When a neutral Seᵢ center in PdTeSe in P2₁/m, #11 (48-atom supercell, referenced to the pure elements) is calculated with HSE06 (remark: doubtful: it includes the strain energy of another functional's geometry), the formation enthalpy is 2.46 eV.
When a neutral Ga_Rh center (8-fold site) in CrRh₄Ga₃ in R3̄m, #166 (simulation box of 32 atoms) is calculated with r²SCAN+rVV10, the DOS near EF (about ±0.4 eV) is 0.462 states/eV per atom, the spin polarization around the Fermi energy is 36.57 %, the total spin moment per cell is 14.41 Bohr magnetons and the maximum atom-resolved spin moment is 3.215 Bohr magnetons.
We ran LAK on ZrCo₆Si₆ in P6/mmm, #191 (remark: doubtful: the average over energy may be far from the value at the Fermi level itself, and can even change the other way) and found that its DOS near EF (about ±0.4 eV) is 0.491 states/eV per atom.
We ran PET-OMat-S (machine-learned potential) on a neutral Ru vacancy in RuPtNi2Al2 in P4mm (24-atom cell, from the pure elements) and found that its formation enthalpy is 1.06 eV.
When a (101̄0)-oriented surface of BeZn₂STe₂ in P6₃mc, #186 (film 6.9 angstroms in thickness) is calculated with r2SCAN, the electron affinity (EA) is 3.35 eV.
We ran PBEsol on a (110)-oriented surface of Li₂MgIn in Fm3̄m, #225 (film 9.4 angstroms in thickness) and found that its work function is 3.66 eV.
We ran HSE06 on Ti₂TaSiGe₅ in C2, #5 and found that its mean atomic volume is 15.4 Å3/atom.
When an In_Mg center in MgLa₅Sc₂ in I4mm, #107 (1/4 substitution) is calculated with MACE-MPA-0 (machine-learned potential) (remark: doubtful: the cells may differ in a second way, such as a distortion that only some of them made, so their differences needn't come from the stated change), the substitution energy is -0.90 eV.
When a (0001)-oriented surface of CaY₃ in P6₃/mmc, #194 (film 11.4 angstroms in thickness) is calculated with r2SCAN, the surface formation energy is 0.93 J m⁻².
When a sheet of LiC12 in P6/mmm (3 layers) is calculated with rev-vdW-DF2 (remark: doubtful), the work function is 3.55 eV.
When the (010) surface of Sc5HfN6 in C2/m (14.2 Å film) is calculated with PBEsol, the DOS near EF (about ±0.2 eV) is 0.169 states/eV per atom.
We ran r2SCAN on a (001)-oriented surface of RhAsTe in P2₁3, #198 (film 15.4 angstroms in thickness) and found that its surface formation energy is 0.93 J m⁻².
We ran LDA on a neutral Asᵢ center in BeAs₂ in P2₁/c, #14 (simulation box of 48 atoms) and found that its total spin moment per cell is 1 Bohr magnetons and its maximum atom-resolved spin moment is 0.254 Bohr magnetons.
We ran r2SCAN on Zr2TiC2 in C2/m and found that its mean atomic volume is 14.6 Å3/atom.
We ran PBEsol on Sr2Au3Ga4Sb in C222 and found that its DOS near EF (about ±0.4 eV) is 0.381 states/eV per atom.
We ran PET-OMat-S (machine-learned potential) on W₅Mo in C2/m, #12 and found that its mean atomic volume is 16.1 Å3/atom.
We ran EAM (force field) on TiAl₈ in I4/mmm, #139 and found that its frequency of the lowest Γ-point optical mode (negative values denote imaginary frequencies) is 171.5 1/cm.
We ran r2SCAN on a (001)-oriented surface of VW in Imma, #74 (film 8.7 angstroms in thickness) and found that its surface formation energy is 3.12 J m⁻².
When Ba₂Mg₆In in C2/m, #12 is calculated with PBEsol, the DOS near EF (about ±0.4 eV) is 0.639 states/eV per atom.
When Ga₄Se₃STe₂ in Cm, #8 is calculated with PET-MAD-S 1.6 (machine-learned potential), the mean atomic volume is 28.2 Å3/atom.
We ran LDA on a sheet of MgCdI4 in P2/m (1 layer) and found that its formation enthalpy is -1.23 eV per atom.
We ran PBEsol on a neutral V_Zr center (site 1 of 2) in Zr₂Ti₂CrN₅ in R3m, #160 (40-atom supercell, referenced to the pure elements) and found that its formation enthalpy is 3.11 eV.
When a (100)-oriented surface of MgZn₅O₆ in C2/m, #12 (film 6.4 angstroms in thickness) is calculated with PBEsol, the surface formation energy is 0.79 J m⁻².
We ran r2SCAN on Pd substituting for Co (site 3 of 3) in Mn3Co4Pt in P-4m2 (1 in 16) (remark: doubtful) and found that its maximum atom-resolved spin moment is 3.934 Bohr magnetons.